Simulation summary

## ordered Ga<sub>0.5</sub>Al<sub>0.5</sub>As<sub>0.5</sub>P<sub>0.25</sub>Sb<sub>0.25</sub> (P2, monoclinic)
PET-OMAD-S (machine-learned potential) results
E<sub>f</sub>: -0.30 eV per atom

## KGaGeS4 (I-4)
MACE-MPA-0 (machine-learned potential) results
E<sub>f</sub>: -0.74 eV per atom

## CoGa<sub>5</sub>Hf (P4/mmm, tetragonal)
DFT-r2SCAN results
volume per atom: 15.7 Å^3/atom

## RbKCa2As2 (P4mm), on the lattice of RbKCa2P2
DFT-r2SCAN results
average nearest-neighbor distance: 3.045 angstrom
avg. NN distance at the As site (4 neighbors): 2.921 angstrom

## CsIO<sub>3</sub> (R3m, rhombohedral)
DFT (LDA) results
frequency of the lowest Γ-point optical mode (negative values denote imaginary frequencies): 97.46 cm-1

## Nb2V2CN3 (P2/m)
DFT-PBEsol results
density of states within about 0.2 eV of the Fermi energy: 0.445 states/eV per atom
modulus of rigidity (Hill average): 190.4 GPa
VRH Young's modulus: 479.4 GPa
Poisson's ratio from the Hill-averaged bulk and shear moduli: 0.259
longitudinal wave velocity of the polycrystalline aggregate: 8.895 km/s
shear sound speed (polycrystalline): 5.072 km/s

## AsFS<sub>5</sub> (P1, triclinic)
DFT (LDA) results
electron effective mass m*: 0.74 m_e

## BiBr<sub>5</sub>IInNa<sub>2</sub> (P1, triclinic)
DFT-r2SCAN results
frequency of the lowest Γ-point optical mode (negative values denote imaginary frequencies): 32.60 cm-1
average high-frequency dielectric constant: 4.186
long-wavelength index of refraction (isotropic average): 2.046

## ordered In<sub>0.75</sub>Al<sub>0.25</sub>P<sub>0.75</sub>As<sub>0.25</sub> (Amm2, orthorhombic), -2.4% biaxial strain in the (010) plane
PBEsol+D3(BJ) results
calculated minimum direct energy gap: 0.798 eV

## Cl<sub>5</sub>ORb<sub>2</sub>W (I4mm, tetragonal), +1.5% uniaxial strain along [001], other dimensions held
DFT-PBEsol results
density of states within about 0.2 eV of the Fermi energy: 0.414 states/eV per atom
E(ε) − E(0): 0.368 meV/atom
σ (uniaxial, tension positive): 0.293 GPa

## CuMg<sub>4</sub>Rh (P4/mmm, tetragonal)
DFT-r2SCAN results
density of states within about 0.2 eV of the Fermi energy: 0.269 states/eV per atom
direction-averaged Drude plasma frequency: 6.049 eV
basal-plane Drude plasma energy ħω_p: 6.275 eV
ω<sub>p</sub> ∥ c: 5.569 eV
mean ρ<sub>0</sub> × λ over crystal directions: 13.20 10⁻¹⁶ Ω m²
ρλ figure of merit for basal-plane transport: 12.31 10⁻¹⁶ Ω m²

## ordered InP<sub>0.75</sub>Sb<sub>0.25</sub> (P-43m, cubic)
PET-OMat-S+D3(BJ) (machine-learned potential) results
frequency of the lowest Γ-point optical mode (negative values denote imaginary frequencies): 52.29 cm-1
lattice thermal conductivity at room temperature, averaged over x, y and z: 15.45 W/m-K
Tr(κ<sub>L</sub>)/3 at room temperature with zero isotopic mass variance: 15.51 W/m-K

## ScTiV2P2 (I4mm), on the lattice of ScZrV2P2
r2SCAN+SOC results
density of states within about 0.2 eV of the Fermi energy: 0.402 states/eV per atom

## Cu<sub>8</sub>O<sub>3</sub>Se (F-43m, cubic)
vdW-DF3-opt1 results
highest Γ-point phonon frequency of the simulation cell: 727.8 cm-1

## delafossite CuGaO2 (R-3m)
DFT-r2SCAN results
lattice parameter a: 2.966 angstrom
unit cell dimension c: 17.15 angstrom
D<sub>calc</sub>: 6.302 g/cm3
average nearest-neighbor distance: 1.884 angstrom
shortest O–neighbor distance in the first coordination shell: 1.850 angstrom
distance from oxygen to the furthest atom in its first coordination sphere: 1.987 angstrom
experiment: a = 2.98, c = 17.1 Å (delafossite), density = 6.034 g/cm³ (X-ray)

## Eu<sub>2</sub>O<sub>2</sub>Se (P-3m1, trigonal)
DFT-PBEsol results
density of states within about 0.4 eV of the Fermi energy: 2.119 states/eV per atom
spin polarisation in the vicinity of the Fermi level: 97.09 %
highest Γ-point phonon frequency of the simulation cell: 440.3 cm-1
largest atomic spin magnetic moment: 6.136 Bohr magnetons